First-principles data

harmonic transition-state theory on optB88-vdW//rev-vdW-DF2 run on the reaction CH2CH* → C2H2* + H* on Rh(100) (remark: the same calculation in rev-vdW-DF2 missed its lab check on barriers) finished: log10(kf/s⁻¹) at 200 °C = 12.4, log10(kf/s⁻¹) at 300 °C = 12.6, log10(kf/s⁻¹) at 400 °C = 12.7, common logarithm of the rate constant of the back reaction in s⁻¹ per site, at 300 °C and unit coverages = 6.5
harmonic transition-state theory on optB88-vdW//rev-vdW-DF2 run on the reaction chd* → cyclo[CH2CHCHCHCHCH]* + H* on Ir(111) precovered with 2.9 PF3 per nm², 1.03 nm² cell, chd: 1,3-cyclohexadiene (remark: the same calculation in rev-vdW-DF2 missed its lab check on clean surfaces' barriers; may be too fast, as any rise to the separated fragments isn't counted) finished: log10(kf/s⁻¹) at 200 °C = 6.5, log10(kf/s⁻¹) at 300 °C = 7.7, log10(kf/s⁻¹) at 400 °C = 8.5
harmonic transition-state theory on RPBE//rev-vdW-DF2 run on reaction Ru(C2H5)Cp(CO)2* → RuCp(CO)2* + C2H5* on Ru(10-15) precovered with 11.8 H per nm², surface cell area 1.69 nm² (remark: may be too fast, as any rise to the separated fragments isn't counted; the reactant is unbound in this method, so this means little) finished: log10(kf/s⁻¹) at 200 °C = 7.6, log10(kf/s⁻¹) at 300 °C = 8.4, log10(kf/s⁻¹) at 400 °C = 9.0
harmonic transition-state theory on r2SCAN+rVV10//rev-vdW-DF2 run on adsorbed CH3Cl → adsorbed CH3 + adsorbed Cl on η2-CuAl(001) with Al/Cu termination, lattice axes labelled so that b < c < a (remark: the same calculation in rev-vdW-DF2 missed its lab check on barriers) finished: log10(kf/s⁻¹) at 200 °C = 8.4, log10(kf/s⁻¹) at 300 °C = 9.1, log10(kf/s⁻¹) at 400 °C = 9.7, common logarithm of the rate constant of the back reaction in s⁻¹ per site, at 300 °C and unit coverages = -11.1, log10 of the reaction probability per gas-surface collision at 300 °C = -1.8
harmonic transition-state theory on r2SCAN+rVV10//rev-vdW-DF2 run on surface reaction SiH2Cl2* → SiHCl2* + H* on silicon-terminated CoSi2(111) precovered with 3.4 acac/nm², 1.49 nm² cell, acac: acetylacetonate (remark: the same calculation in rev-vdW-DF2 missed its lab check on clean surfaces' barriers; the surface itself rearranges; the layer rearranges into a lower form than its reference; an adsorbed state may be short-lived; the layer has a lower arrangement that the search missed; counts from the reactant's rearranged layer; the top may be too high, as its layer is in a higher form than the reactant's) finished: log10(kf/s⁻¹) at 200 °C = -8.9, log10(kf/s⁻¹) at 300 °C = -5.2, log10(kf/s⁻¹) at 400 °C = -2.6
harmonic transition-state theory on rev-vdW-DF2 run on the reaction HCOOH* → CHOH* + O* on Mo(321) precovered with 10.8 F per nm², 1.11 nm² cell (remark: this method missed its lab check on clean surfaces' barriers) finished: log10(kf/s⁻¹) at 200 °C = 9.2, log10(kf/s⁻¹) at 300 °C = 9.7, log10(kf/s⁻¹) at 400 °C = 10.1, common logarithm of the rate constant of the back reaction in s⁻¹ per site, at 300 °C and unit coverages = 4.2
harmonic transition-state theory on optB88-vdW//rev-vdW-DF2 run on reaction Ru(tmm)(CO)3* → Ru(CO)3* + tmm* on Al/Ru-terminated RuAl(110), tmm: trimethylenemethane (remark: the same calculation in rev-vdW-DF2 missed its lab check on barriers; a pose with a barely broken bond is lower; DFT didn't follow the whole path) finished: log10(kf/s⁻¹) at 200 °C = 10.6, log10(kf/s⁻¹) at 300 °C = 10.9, log10(kf/s⁻¹) at 400 °C = 11.2
harmonic transition-state theory on optB88-vdW//rev-vdW-DF2 run on reaction AlH(Cp)* → Al(Cp)* + H* on Al-terminated NiAl(100) (remark: the same calculation in rev-vdW-DF2 missed its lab check on barriers; an adsorbate's ring lies on the surface, and has nearly left its metal) finished: log10(kf/s⁻¹) at 200 °C = 6.9, log10(kf/s⁻¹) at 300 °C = 8.0, log10(kf/s⁻¹) at 400 °C = 8.9, common logarithm of the rate constant of the back reaction in s⁻¹ per site, at 300 °C and unit coverages = 7.7
harmonic transition-state theory on optB88-vdW//rev-vdW-DF2 run on surface step Si2H6* + Br* → SiH3SiH2* + HBr* on the Si-terminated (112) surface of tetragonal MoSi2 with 6.5 pre-adsorbed Br per nm², surface cell area 1.24 nm² (remark: the same calculation in rev-vdW-DF2 missed its lab check on clean surfaces' barriers; the surface itself rearranges; the layer has a lower arrangement that the search missed; the barrier may be too high, as the path starts above the reactants' lowest state; the layer rearranges into a higher form than its reference, and a lower one may exist) finished: base-10 logarithm of the per-site forward rate constant in s⁻¹ at 200 °C and unit coverages = -12.0, base-10 logarithm of the per-site forward rate constant in s⁻¹ at 300 °C and unit coverages = -7.8, base-10 logarithm of the per-site forward rate constant in s⁻¹ at 400 °C and unit coverages = -4.9
harmonic transition-state theory on r2SCAN+rVV10//rev-vdW-DF2 run on surface reaction Al(CH2CHCH2)(CH3)_ads → Al(CH2CHCH2)_ads + CH3_ads on Ni2Al3(10-11), Al termination (remark: the same calculation in rev-vdW-DF2 missed its lab check on barriers; the barrier may be too low, as DFT didn't follow the whole path) finished: log10(kf/s⁻¹) at 200 °C = 3.2, log10(kf/s⁻¹) at 300 °C = 4.8, log10(kf/s⁻¹) at 400 °C = 5.8, common logarithm of the rate constant of the back reaction in s⁻¹ per site, at 300 °C and unit coverages = 3.5
harmonic transition-state theory on r2SCAN+rVV10//rev-vdW-DF2 run on the reaction Ti(N(CH3)2)Cl2* → Ti(N(CH3)2)Cl* + Cl* on Si/Ti-terminated Ti5Si3(0001) (remark: the same calculation in rev-vdW-DF2 missed its lab check on barriers; run without spin, with rev-vdW-DF2's change with spin added; the program warned about an electronic state) finished: log10(kf/s⁻¹) at 200 °C = 7.8, log10(kf/s⁻¹) at 300 °C = 8.6, log10(kf/s⁻¹) at 400 °C = 9.2, common logarithm of the rate constant of the back reaction in s⁻¹ per site, at 300 °C and unit coverages = 4.7
harmonic transition-state theory on r2SCAN+rVV10//rev-vdW-DF2 run on dissociation of SiCl2I* into SiCl2* and I* on the Si-terminated HfSi(210) surface (lattice parameters b < c < a) (remark: the same calculation in rev-vdW-DF2 missed its lab check on barriers) finished: log10(kf/s⁻¹) at 200 °C = 11.7, log10(kf/s⁻¹) at 300 °C = 11.8, log10(kf/s⁻¹) at 400 °C = 11.9, common logarithm of the rate constant of the back reaction in s⁻¹ per site, at 300 °C and unit coverages = 10.0
harmonic transition-state theory on RPBE//rev-vdW-DF2 run on NH3* + O* → NH2* + OH* over Si/Ti-terminated C54-TiSi2(131), axes labelled so that a < b < c finished: base-10 logarithm of the per-site forward rate constant in s⁻¹ at 200 °C and unit coverages = -1.5, base-10 logarithm of the per-site forward rate constant in s⁻¹ at 300 °C and unit coverages = 0.8, base-10 logarithm of the per-site forward rate constant in s⁻¹ at 400 °C and unit coverages = 2.4, common logarithm of the rate constant of the back reaction in s⁻¹ per site, at 300 °C and unit coverages = 6.6
harmonic transition-state theory on r2SCAN+rVV10//rev-vdW-DF2 run on reaction Ni(dmap)2* → Ni(dmap)* + dmap* on Ni/Si-terminated NiSi(111) precovered with 10.4 O per nm², 1.54 nm² cell, dmap: 1-dimethylamino-2-propoxide (remark: the same calculation in rev-vdW-DF2 missed its lab check on clean surfaces' barriers; the surface itself rearranges; the layer rearranges into a lower form than its reference; an adsorbed state may be short-lived; the layer has a lower arrangement that the search missed; the barrier may be far too high, as the path may not begin at the reactant's lowest pose; counts from the reactant's rearranged layer; the top may be too high, as its layer is in a higher form than the reactant's; may include a further rebuilding of the surface; a lower path may have been missed) finished: log10(kf/s⁻¹) at 200 °C = -6.0, log10(kf/s⁻¹) at 300 °C = -2.7, log10(kf/s⁻¹) at 400 °C = -0.4
harmonic transition-state theory on optB88-vdW//rev-vdW-DF2 run on the reaction C2H5* → CH3CH* + H* on Al-terminated D023-ZrAl3(110) (remark: the same calculation in rev-vdW-DF2 missed its lab check on barriers) finished: log10(kf/s⁻¹) at 200 °C = 0.0, log10(kf/s⁻¹) at 300 °C = 2.2, log10(kf/s⁻¹) at 400 °C = 3.7, common logarithm of the rate constant of the back reaction in s⁻¹ per site, at 300 °C and unit coverages = 0.9
harmonic transition-state theory on optB88-vdW//rev-vdW-DF2 run on reaction Ni(Cp)* → Ni(cyclo[CCHCHCHCH])* + H* on Si-terminated NiSi2(111) precovered with 15.6 Ni per nm², surface cell area 1.15 nm² (remark: the same calculation in rev-vdW-DF2 missed its lab check on clean surfaces' barriers) finished: log10(kf/s⁻¹) at 200 °C = 3.1, log10(kf/s⁻¹) at 300 °C = 4.7, log10(kf/s⁻¹) at 400 °C = 5.9, common logarithm of the rate constant of the back reaction in s⁻¹ per site, at 300 °C and unit coverages = 11.9
harmonic transition-state theory on optB88-vdW//rev-vdW-DF2 run on reaction SiH3N(CH3)2* → SiH2N(CH3)2* + H* on Si-terminated MnP-type RhSi(011) (axes b < a < c) precovered with 7.6 Cl per nm², surface cell area 1.58 nm² (remark: the same calculation in rev-vdW-DF2 missed its lab check on clean surfaces' barriers; the layer rearranges into a higher form than its reference, and a lower one may exist; may be too fast, as any rise to the separated fragments isn't counted) finished: log10(kf/s⁻¹) at 200 °C = 12.6, log10(kf/s⁻¹) at 300 °C = 12.7, log10(kf/s⁻¹) at 400 °C = 12.8, log10 of the reactive uptake coefficient at 300 °C, excluding site blocking by the layer = -0.2
harmonic transition-state theory on r2SCAN+rVV10//rev-vdW-DF2 run on HCO* dissociating to CH* + O* on Al/Cu-terminated θ-CuAl2(101) (remark: the same calculation in rev-vdW-DF2 missed its lab check on barriers; the surface itself rearranges) finished: log10(kf/s⁻¹) at 200 °C = 12.2, log10(kf/s⁻¹) at 300 °C = 12.4, log10(kf/s⁻¹) at 400 °C = 12.5